1. Tl<sub>2</sub>Li<sub>2</sub>GeTe<sub>4</sub>(010) (Fmm2): DFT-r2SCAN ionization energy 4.84 eV
2. DyAsTe(101) (Pnma): r²SCAN+rVV10 (remark: 4f levels left out) ionization energy 4.31 eV